First-principles data

r2SCAN with HSE06 band edges gives a ruthenium substitutional on magnesium in magnesium aluminium oxide spinel [Fd-3m, #227] (under the most favourable growth conditions for the dopant, Δμ_Ru = 0 eV and Δμ_Mg = -4.45 eV relative to the elemental phases) (remark: an unsure finite-size correction; not checked against measurements) a formation energy in the +4 charge state with the Fermi level at the valence band maximum of -3.75 eV, a formation energy in the +3 charge state with the Fermi level at the valence band maximum of -3.66 eV and a formation energy in the -4 charge state with the Fermi level at the valence band maximum of 30.98 eV. r2SCAN with HSE06 band edges predicts that a titanium substitutional on aluminum in YAG (yttrium aluminium garnet) [Ia-3d, #230] (site 16a, first shell 6 × O at 1.92 Å on average, in the dopant's best-case growth limit, with Ti at -0.98 eV and Al at -1.43 eV versus their elemental reference phases) (remark: the defect may not keep this charge in a larger cell; not checked against measurements) has a formation energy in the -3 charge state with the Fermi level at the valence band maximum of 19.66 eV. r2SCAN with HSE06 band edges gives Bi on Ga's site in luzonite Ga3AlAs4 [P-43m] (an ordered alloy, in the growth that favours it most, with chemical potentials relative to the elements of 0 eV for Bi and -0.85 eV for Ga) (remark: not checked against measurements) a formation energy in the +2 charge state with the Fermi level at the valence band maximum of 0.61 eV, a formation energy in the +1 charge state with the Fermi level at the valence band maximum of 0.89 eV, a formation energy in the 0 charge state with the Fermi level at the valence band maximum of 1.68 eV, a formation energy in the -2 charge state with the Fermi level at the valence band maximum of 5.75 eV and a formation energy with the Fermi level at midgap of 1.68 eV. r2SCAN with HSE06 band edges predicts that Sc on Hf's site in HfZrO4 [Cmmm] (in the growth that favours it most, with chemical potentials relative to the elements of -8.01 eV for Sc and -9.21 eV for Hf) (remark: the host itself is unstable; the chemical potentials are unsure; not checked against measurements) has a formation energy in the +1 charge state with the Fermi level at the valence band maximum of 1.69 eV.